Calculated properties

1. ordered InTe0.25Se0.25S0.5 [Cm, monoclinic], free-standing 2D crystal, layer count 1: DFT (LDA) (remark: doubtful) conduction band minimum below the vacuum level 4.83 eV
2. α-cristobalite silicon dioxide(1 0 0) surface [P41212, tetragonal], 10.2 Å thin film: rigid-ion Morse (force field) surface energy per unit area 2.15 J/m2; vs measured: SiO2 (amorphous): mean surface energy 0.27 J/m² (surface enthalpy)
3. ordered AlP0.5As0.5 [R3m, rhombohedral], S substituting for As (SAs), 1 out of 7: DFT-PBEsol (remark: doubtful: it includes the strain energy of another functional's geometry) substitutional energy -0.17 eV
4. CuNi3I8 [C2/m, monoclinic], free-standing 2D crystal, layer count 1: DFT (LDA) DOS near E_F (about ±0.2 eV) 0.600 states/eV per atom, spin polarisation near the Fermi level 26.63 %, highest spin magnetic moment among all atomic sites 1.093 μ_B
5. AuAg3, (0001) slab, thickness ≈ 9 Å: DFT-PBE calculated band-gap energy 0.00 eV
6. Sn2S3Te [P3m1], neutral S vacancy (site 1 of 3), 24-atom cell: PBE+D3 DOS near E_F (about ±0.4 eV) 0.282 states/eV per atom
7. MnFeP2S6 [C2, monoclinic], free-standing 2D crystal, 2 ML: rev-vdW-DF2 net spin moment 0.80 μB/atom
8. Fe6Al2C [P4/mmm, tetragonal], Co substituting for Fe (CoFe) (14-fold site), 1 out of 24: SevenNet-l3i5 (machine-learned potential) substitutional energy -0.17 eV
9. TiPtCuAl3 [Amm2], (010) surface, 5.5 Å film: DFT-PBE surface energy per unit area 1.76 J/m2
10. Bi3SbSe4Te2, free-standing 2D crystal: DFT-PBE conduction band minimum below the vacuum level 4.84 eV
11. carbon [Fd-3m, cubic], substitutional Al atom (AlC), 1 out of 54: SCAN (remark: doubtful: it includes the strain energy of another functional's geometry) substitutional energy 7.82 eV
12. Ca4Bi2O(1 0 0) surface [I4/mmm, tetragonal], 9.4 Å thin film: HSE06@PBE calculated lowest direct band-gap energy E_dir 0.650 eV